reaction of HF(aq) with the silicon nitride model cage Si4(NH)6 that breaks the Si–N bond of SiH-NH at one corner (remaining corners terminated with H), 3 further explicit waters, etchant at 1 mol/L, an alternative to the lowest path found, direct path with no adduct
functional: ωB97M-V/SMD//B3LYP-D4
remark: this method missed its lab check; the vibrations don't confirm a saddle; ωB97M-V's Si-N barriers are far below those from measured etch rates
Gibbs free energy barrier at 25 °C (largest rise from the reactants or any preceding minimum): 22.6 kJ mol⁻¹

In dangling bond (back-bonded to two As and one O) near the HfO2/In-terminated InAs(001) interface, 0.3 Å into the InAs from interface 1, the upper cation-terminated (001) face of InAs against HfO2, total charge 0, reaction: In• + HF → In-F + H
functional: RPBE
remark: one path at one site in one model; the released atom ends up bonded, not free; not checked against measurements
forward activation energy: 0.46 eV
reverse activation energy: 0.76 eV
energy of the final state relative to the initial state: -0.29 eV

gas-phase reaction Fe(C6H6)(chd) → Fe(C6H6) + chd, chd: 1,3-cyclohexadiene
functional: a collision-limit estimate on r2SCAN-D4//PBE0-D3(BJ)
remark: not checked against measurements; the functionals disagree widely
upper-limit estimate of log10(k_∞ / s⁻¹) at T = 200 °C: -9.6
upper-limit estimate of log10(k_∞ / s⁻¹) at T = 300 °C: -4.4
upper-limit estimate of log10(k_∞ / s⁻¹) at T = 400 °C: -0.8

zincblende SiGe [F-43m, #216], N interstitial, an ordered alloy, in the lowest form on its migration path
functional: r2SCAN
remark: not checked against measurements
Ω_rel for q = -1 with E_F at the valence-band maximum: 7.1 Å^3
trace of the relaxation volume tensor for q = -1, E_F at the CBM: 9.9 Å^3

an interstitial O2 molecule in amorphous In-Zn oxide (In:Zn = 2:1), charge 0, as a triplet O2 molecule, with O bonded to no metal, and O bonded to no metal
functional: r2SCAN
remark: a learned potential made the glass
bond length d(O-O): 1.204 Å
wavenumber of the highest harmonic normal mode of the defect in a frozen host: 1560 cm⁻¹
average net Bader charge on that O: -0.08 e

rhombohedral AlLaO3 [R-3c, #167], Na interstitial, with the pure elements as reservoirs
functional: HSE06
remark: a lower state may be missing; not checked against measurements
formation energy (E_F = E_g/2): 4.53 eV
ground-state defect charge for E_F − E_V = E_g/2: 1 e
defect formation energy ΔH_D,q (q = +1, E_F = E_V): 1.82 eV

amorphous InGaZnO4 (cooled at 3 K/ps), O atom (bonded to 1 In, 1 Ga and 2 Zn; to 2 In and 1 Zn without the defect; 2.60 Å from the defect) at interstitial H (charge -1; as a hydroxyl; nearest metals Ga at 2.4 Å, Ga at 2.5 Å, Zn at 2.5 Å, Ga at 2.6 Å and In at 2.7 Å)
functional: LAK on r2SCAN geometries
remark: such values missed their lab check; a learned potential made the glass; metals trap two of the electrons, and in HSE06 such forms are almost never as stable as charge +1; includes a lasting rearrangement of the glass; the sign means little, as η is near 1
¹⁷O quadrupole coupling C_Q (eQV_zz/h): -2.79 MHz

AlTi [P4/mmm, #123], interstitial C diffusion, at the highest saddle for diffusion within the (001) plane, C next to 2 Al and 2 Ti
functional: r2SCAN
remark: run without spin, though r2SCAN would give the crystal moments
net Bader charge of carbon: -2.59 e
carbon atomic volume V from Bader partitioning: 15.7 Å^3

Cu [Fm-3m], P migration by the interstitial mechanism, at the highest saddle for diffusion in three dimensions, P next to 6 Cu, host Cu displaced off the lattice sites
functional: r2SCAN
shortest P-Cu interatomic distance: 2.03 Å
off-centre distance of phosphorus from the closest ideal copper site (vacated): 1.27 Å
jump length of P: 1.76 Å

TiN(100) (clean surface), bis(ethylcyclopentadienyl)ruthenium adsorbed on a full inhibitor layer of benzotriazole (bound by benzotriazole → C6H4N3* + ½ H2; 5.0 per nm²), less one molecule per cell,, 1.78 nm² cell, gas at 10 Pa
functional: transition-state theory on optB88-vdW//r2SCAN+rVV10
remark: not checked against measurements; with estimated vibrations
log10 of the equilibrium fractional coverage by the intact molecule at 250 °C, ignoring reactions: -7.3

amorphous In-Zn oxide (In:Zn = 1:3), Zn atom (bonded to 4 O; 3.71 Å from the defect) at an O vacancy (charge 0; the missing O was bonded to 1 In and 3 Zn; nearest metals Zn at 1.8 Å, Zn at 1.8 Å, Zn at 1.8 Å, In at 2.2 Å and Zn at 3.1 Å)
functional: r2SCAN
remark: not checked against measurements; a learned potential made the glass; includes a lasting rearrangement of the glass; with the core hole its sign may differ
Zn 1s binding energy shift in the initial-state approximation, relative to the Zn mean in the pristine film: -0.29 eV
ΔE_B(Zn 1s, initial state) with respect to the same site in the defect-free cell: -0.05 eV

H-covered Ge(111), reaction GeH2(g) + H* → GeH3* (insertion in a surface bond) at a surface Ge atom, 1.25 nm² cell
functional: r2SCAN+rVV10
remark: not checked against measurements; a barrierless path may exist
barrier height referenced to the adsorbed state: 0.03 eV
E_TS − E(separated reactants): -0.85 eV
reverse activation energy: 1.56 eV

the gas-phase dissociative ionization e⁻ + Al(iBu)3 → Al(iBu)2 + iBu⁺ (rearranged) + 2 e⁻
functional: PBE0-D3(BJ)//ωB97X-D3(BJ)
remark: not checked against measurements
E_th (thermochemical, 0 K): 9.65 eV

Ti in place of Sc at the Σ = 3 (112) symmetric tilt grain boundary (tilt axis [1-10]) in L1_2 Al3Sc, substituting for Sc 3.5 Å from the boundary plane, one solute atom per 1.64 nm²
functional: r2SCAN
remark: not checked against measurements
energy change on moving the solute from a substitutional site in bulk Al3Sc to the segregation site: -0.19 eV

O vacancy in the vicinity of the a-In3GaZn2O8/a-HfO2 interface, 2.0 Å into the amorphous HfO2 from interface 1, total charge +1, reaction: H in the O vacancy → the vacancy + H on a nearby anion
functional: HISS + transition-state theory with a kT/h prefactor
remark: one path at one site in one model; the products have a lower arrangement; not checked against measurements
base-10 logarithm of the reverse rate constant (s⁻¹) including zero-point energy at 125 °C: 8.6
base-10 logarithm of the reverse rate constant (s⁻¹) including zero-point energy at 400 °C: 10.6

amorphous In-Ga oxide (In:Ga = 3:1), O atom (bonded to 1 In and 2 Ga; 3.04 Å from the defect) at an O vacancy (charge 0; the missing O was bonded to 1 In and 2 Ga; nearest metals Ga at 1.6 Å, Ga at 1.9 Å, In at 2.0 Å, Ga at 3.2 Å and In at 3.2 Å)
functional: LAK on r2SCAN geometries
remark: such values missed their lab check; a learned potential made the glass
¹⁷O quadrupole coupling C_Q (eQV_zz/h): 4.01 MHz

an isolated pair of neutral Y and Os atoms, lowest electronic state found, spin-unrestricted
functional: scalar-relativistic r2SCAN
total spin squared ⟨S²⟩ at an interatomic distance of 0.35 Å: 1.32
total spin squared ⟨S²⟩ at an interatomic distance of 0.4 Å: 3.77
total spin squared ⟨S²⟩ at an interatomic distance of 0.45 Å: 0.76
total spin squared ⟨S²⟩ at an interatomic distance of 0.5 Å: 0.75
total spin squared ⟨S²⟩ at an interatomic distance of 0.6 Å: 0.75
total spin squared ⟨S²⟩ at an interatomic distance of 0.7 Å: 0.75

baddeleyite-type HfO2, Fe interstitial, charge +3, 3 unpaired electrons
functional: PBEsol
on-site IFC of Fe (softest axis): 8.5 eV/Å²
on-site IFC of Fe (intermediate axis): 34.5 eV/Å²
on-site IFC of Fe (stiffest axis): 38.3 eV/Å²

monoclinic P21/c ZrO2 with 12.5% cation-site Lu doping and 3.12% of O sites vacant for charge compensation, stress-free, one quasi-random Zr28Lu4O62 cell
functional: r2SCAN+rVV10
remark: not checked against measurements
K_VRH: 166 GPa
arithmetic mean of the Voigt and Reuss shear moduli: 87 GPa

aqueous cleavage of the Si-As bond of SiH2(OH)-AsH2 (a cluster model of arsenic-doped silicon) by F⁻, 3 further explicit waters, etchant at 1 mol/L, associative path
functional: DLPNO-CCSD(T)/CBS//B3LYP-D4 plus ωB97M-V/SMD solvation
remark: this method missed its lab check; the change with temperature is unreliable
log10 of the Eyring rate constant per bond (s⁻¹) at 80 °C and 1 M etchant: 3.7

the reaction SiBr2Cl2* → SiBr2Cl* + Cl* on Si-terminated tetragonal MoSi2(112)
functional: RPBE//rev-vdW-DF2
remark: not checked against measurements
ΔE_rxn (species adsorbed separately): -1.40 eV

4H-SiC, substitutional Cd on the Si site, 4H polytype, hexagonal (h) Si site, charge -2, no free-carrier scattering, averaged over directions
functional: HSE06 (partly with r2SCAN force constants) + T-matrix and Boltzmann transport
remark: the same calculation in r2SCAN missed its lab check on dopants that give free carriers; the defect's scattering is probably a little low; from a small supercell, whose images affect the defect strongly
lattice thermal conductivity at 300 K for a defect concentration of 1 × 10¹⁷ cm⁻³: 464 W/m·K
k_L (300 K, defect conc. 1e18 cm⁻³): 426 W/m·K
lattice thermal conductivity κ_l (300 K, 1e19 defects/cm³): 329 W/m·K
lattice thermal conductivity (LTC) with 1 × 10^20 defects/cm^3 at T = 300 K: 168 W/m·K

gaseous AlH2(NH2)⁺, doublet, cation of: amidodihydridoaluminium
functional: ωB97X-D3(BJ)
ZPE: 1.001 eV
lowest harmonic vibrational frequency: 120 cm⁻¹
highest vibrational frequency in the harmonic approximation: 3522 cm⁻¹

aqueous-phase scission of the silicon–oxygen bond in Si(OH)F2-OSiH3 (a molecular model for SiO2) by the F⁻ ion, 6 further explicit waters, etchant at 1 mol/L, associative path
functional: r2SCAN-D4/SMD//B3LYP-D4
remark: this method missed its lab check
ΔG(separated reactants → reactant complex) at 25 °C: 1.0 kJ mol⁻¹
Gibbs free energy of the first intermediate (adduct) relative to the separated reactants at 25 °C: -18.2 kJ mol⁻¹
Gibbs energy of the Si–O bond-forming transition state (TS2) at 25 °C measured from the reactants at infinite separation: 8.5 kJ mol⁻¹
relative Gibbs energy of the adduct INT2 (25 °C, separated reactants as zero): -4.4 kJ mol⁻¹
ΔG(separated reactants → adduct IM3) at 25 °C: 23.1 kJ mol⁻¹
Gibbs free energy of the fourth intermediate (adduct) relative to the separated reactants at 25 °C: 14.3 kJ mol⁻¹

free pair of neutral vanadium and platinum atoms, lowest electronic state found, head-on collision, by centre-of-mass energy
functional: scalar-relativistic MP2
remark: not checked against measurements; lacks spin-orbit coupling, which matters here; far from CCSD(T), as second order isn't enough
distance of closest approach at 1 eV: 1.587 Å
distance of closest approach at 3 eV: 1.541 Å
distance of closest approach at 10 eV: 1.437 Å

wz-GaN with a cation-site Lu concentration of 41.7%, stress-free, one quasi-random Ga28Lu20N48 cell, single domain
functional: r2SCAN+rVV10
remark: not checked against measurements
elastic modulus C11: 244 GPa
elastic modulus C12: 131 GPa
elastic modulus C13: 124 GPa
elastic modulus C33: 197 GPa
elastic modulus C44: 67 GPa

P42/nmc tetragonal modification of ZrO2, clamped to the polar phase's (001) plane at -2% biaxial strain, in its own lowest orientation
functional: PBEsol
remark: not checked against measurements
average ion-clamped dielectric constant ε_∞: 5.61

zinc-blende GaAs [F-43m], interstitial Li, charge +1
functional: r2SCAN + T-matrix
remark: not checked against measurements; the defect's scattering is probably a little low; a weak resonance can come from the cell's size
frequency of resonant phonon scattering: 3.5 THz

amorphous multicomponent oxide with In, Ga and Zn cations in a mole ratio of 2:1:2, Zn atom (bonded to 4 O at 1.92 to 2.02 Å), defect-free, quenched sample 1
functional: r2SCAN with semicore states
remark: such values missed their lab check; a learned potential made the glass
zinc-67 quadrupolar coupling C_Q: 23.5 MHz

wz-AlN with a cation-site Sc concentration of 27.1%, (0001) film at -1% biaxial strain, one quasi-random Al35Sc13N48 cell
functional: r2SCAN+rVV10
effective coordination of Al atoms: 4.0
mean interatomic distance from Al to its bonded neighbors: 1.896 Å
effective coordination of Sc atoms: 4.0
mean interatomic distance from Sc to its bonded neighbors: 2.062 Å
effective coordination of N atoms: 3.8
mean interatomic distance from N to its bonded neighbors: 1.926 Å

AlN(10-10), with one F on each top Al and one H on each top N, after adsorbing 1.1 HF per nm², 0.93 nm² cell
functional: HSE06//r2SCAN+rVV10
ΔV_vac relative to the unmodified surface, referenced to the bulk-like potential in the slab interior: 0.03 eV

cyclo[C(CC)CCC(CH3)(O)CHCH](ads) → CH3C(O)CHCHC(CC)CC(ads) on Ru(10-11)
functional: r2SCAN+rVV10//rev-vdW-DF2
remark: the same calculation in rev-vdW-DF2 missed its lab check
forward activation barrier from the adsorbed reactant: 0.81 eV